Calculated properties

compound, system, theory, remark, result
bare a-Al2O3, "surface Al atom (bonded to 3 O, and to Cl of the adsorbate; 0.2 Å below the adsorbate-free surface's top heavy atom) beside intact adsorbed BCl3, coverage 0.90 per nm²", r²SCAN on r²SCAN+rVV10 geometries, "one small patch, and a learned potential made the glass; at best metastable, as a reacted form is lower; a bond of the surface opens", "Bader charge of Al (ground state) 2.46 e; Bader charge of Al (with the core hole, counting its charge) 2.85 e"
bare Al(111), "surface Al atom (bonded to 7 Al, and to C of the adsorbate; 0.4 Å above the adsorbate-free surface's top heavy atom; one of 2 alike) beside intact adsorbed C2H4, coverage 0.91 per nm²", r²SCAN on r²SCAN+rVV10 geometries, -, "Bader charge of Al (ground state) 0.86 e; Bader charge of Al (with the core hole, counting its charge) -0.43 e"
hexagonal gallium nitride, "Ga-site Al paired with Ga-site Si (AlGa–SiGa), charge +1, atom: Al with 4 N at 1.88 to 1.95 Å, part of the defect", r2SCAN, -, Bader charge of Al (ground state) 2.41 e
bare (10-10) face of AlN, "surface Al atom (bonded to 3 N, and to Cl of the adsorbate; level with the adsorbate-free surface's top heavy atom; Al-N 1.79 to 1.90 Å, Al-adsorbate Cl 2.26 Å; one of 2 alike) beside the adsorbed product of the step TiCl4 → TiCl3* + Cl*, coverage 1.08 per nm²", r²SCAN on r²SCAN+rVV10 geometries, the product may have lower forms, "Bader charge of Al (ground state) 2.39 e; Bader charge of Al (with the core hole, counting its charge) 2.63 e; range of the initial-state Al 2p3/2 shifts over the like atoms (highest less lowest) 0.38 eV"